Al(CH3)3 adsorbed on the Al-terminated (110) face of Al3Ta after preadsorption of 8.6 CH3O species per nm², 1.4 nm² surface supercell | RPBE//rev-vdW-DF2 (remark: the layer has a lower arrangement that the search missed; a rough estimate, and no saddle; the path's top lies elsewhere) | energy to press the molecule through the layer, relative to the gas: 4.29 eV
the reaction CH4* → CH3* + H* on Al/Co-terminated CoAl(110) precovered with 7.7 CH3 per nm², 0.91 nm² cell | optB88-vdW//rev-vdW-DF2 (remark: the same calculation in rev-vdW-DF2 missed its lab check on clean surfaces' barriers; the program warned about an electronic state; the barrier may be too high, as the path starts above the reactants' lowest state) | reverse activation barrier from the separately adsorbed products: 0.56 eV
the Σ5 (001) twist grain boundary in fcc Ag | PBEsol + Landauer transport (remark: the same calculation in r2SCAN missed its lab check) | specific resistance: 0.204 fΩ m² | mean electron reflection probability: 14.8 % | Landauer conductance per area: 0.7251 ×10¹⁵ S/m²
alpha-Al2O3 (R-3c), Y on Al's site next to interstitial O, charge +2, spin 1, about C1 symmetry, nucleus: Y with 8 O at 2.07 to 2.96 Å, part of the defect, 4.21 Å from the atom with the most spin | HSE06 (remark: the isotropic part lacks core polarization) | isotropic ⁸⁹Y hyperfine coupling a: -3.00 MHz | axial ⁸⁹Y hyperfine coupling b (A∥ = a + 2b): -1.18 MHz
gas-phase reaction MoCl5 + Si(OH)(NH2)3 → Mo(OSi(NH2)3)Cl4 + HCl, second reactant: a molecular model of a silanol on nitride; surface modeled: silicon nitride | PBE0-D3(BJ)//ωB97X-D3(BJ) (remark: not checked against measurements; the new group bends back onto the metal, which a surface may not allow) | reaction enthalpy at 298 K: -86.9 kJ/mol
fluorinated anatase TiO2(101), with 5.2 terminal F and 5.2 bridging F per nm², after adsorbing 6.9 HF per nm², surface unit cell of 1.16 nm² | r2SCAN+rVV10 (remark: a rebuilt layer, which a real surface needn't reach; from a provisional projection) | mean ICOHP of the intact back bonds to Ti before the modification (lifted surface O bonded to 2 H of the added atoms): -3.85 eV | mean ICOHP of the intact back bonds to Ti after the modification (lifted surface O bonded to 2 H of the added atoms): -2.91 eV
amorphous InGaZnO4 (cooled at 270 K/ps), O atom (neighbours Ga at 1.82 Å (which has 4 O), Ga at 1.88 Å (4 O), In at 2.28 Å (6 O); 2.59 Å from the defect) at an O vacancy (charge 0; the missing O was bonded to 2 In and 1 Ga; nearest metals In at 1.7 Å, In at 2.1 Å, Ga at 2.4 Å, Ga at 3.1 Å and Ga at 3.4 Å) | r2SCAN with half a core hole (remark: such values missed their lab check; a learned potential made the glass; the structure isn't a minimum in HSE06) | shift of the onset of the O K-edge absorption (relative to the same atom without the defect): -0.12 eV | shift of the centroid of the O K-edge absorption (relative to the same atom without the defect): -0.25 eV
the reaction Ru(Me-amd)2(CO)2* → Ru(Me-amd)(CO)2* + Me-amd* on Ru(0001) precovered with 4.4 C2H5 per nm², 1.59 nm² cell, Me-amd: N,N'-dimethylacetamidinate | optB88-vdW//rev-vdW-DF2 (remark: the same calculation in rev-vdW-DF2 missed its lab check on clean surfaces' barriers; the layer rearranges into a higher form than its reference, and a lower one may exist; the search may have missed a lower arrangement of the layer; the clean surface was searched harder than the layer; DFT didn't follow the whole path; it binds differently on the clean surface) | energy of the transition state less that on the clean surface, both relative to the gas: 2.53 eV